Simulation summary

Calculations on ScAlN2 (Pna21) (-2.25% biaxial strain in the (100) plane) with PBEsol (remark: without LO-TO splitting) yield a highest optical phonon frequency at Γ of 749 cm-1.
Calculations on FeCo2Mn (P4mm) with PBE (remark: doubtful) yield an electronic density of states near the Fermi level (within about 0.2 eV) of 1.361 states/eV per atom, an average band velocity magnitude at E_F of 2.496 10⁵ m/s, a spin polarization near the Fermi level of -20.63 %, a maximum local spin moment of 2.047 μB, an intraband plasma frequency ω_p (isotropic average) of 5.256 eV and a free-carrier plasma energy in the ab plane of 5.590 eV.
Calculations on 3R-MoSe2 (R3m) (+0.75% biaxial strain in the (0001) plane) with rev-vdW-DF2 yield a lowest optical phonon frequency at Γ (imaginary shown as negative) of 162.1 cm-1.
Calculations on Cu₂CdSnO₄ (C2/m, No. 12) (-2.4% (100) biaxial strain) with PBEsol yield a longest Sn bond length in the first coordination shell of 2.110 Å and a relative change in the (100) interplanar spacing of 1.484 %.
With PBEsol, we obtain for Ni₄AuCuSn₂ (R3̄m, No. 166) (+1.5% (0001) biaxial strain) an electronic density of states near the Fermi level (within about 0.2 eV) of 0.523 states/eV per atom, a strain energy of 5.581 meV per atom and a mean in-plane normal stress in the tension-positive convention of 4.458 GPa.
With HSE06@PBE, we obtain for BiIn₃O₆ (R3, No. 146) a theoretical direct band gap of 3.394 eV.
With PBEsol, we obtain for LiSbSe2 (I41/amd) (-0.75% biaxial strain in the (100) plane) an average volume per atom of 22.1 Å³ per atom.
With PBE, we obtain for SiO₂ (silica) (C222₁, No. 20) (+1% (001) biaxial strain) a strain energy of 0.646 meV per atom and a mean in-plane normal stress in the tension-positive convention of 0.627 GPa.
Calculations on 2H-silicon carbide (P6₃mc, No. 186) (initially wurtzite) with GFN1-xTB (tight binding) yield a total energy with respect to the R3m structure of 23.86 meV per atom.
Calculations on RuPdIrSi₆ (P3m1, No. 156) with MACE-MPA-0 (machine-learned potential) yield a lowest optical phonon frequency at Γ (imaginary shown as negative) of 30.17 cm-1.
Calculations on BaAu₅ (P6/mmm, No. 191) ([11̄00] axis strained uniaxially by +3%) with r2SCAN (remark: doubtful) yield a unit-cell edge length c of 4.508 Å. In the lab, unstrained BaAu5 (CaZn5 type, P6/mmm) shows a = 5.69, c = 4.54 Å.
Calculations on HgZn₂STe₂ (P3m1, No. 156) with HSE06 yield a theoretical direct band gap of 0.251 eV.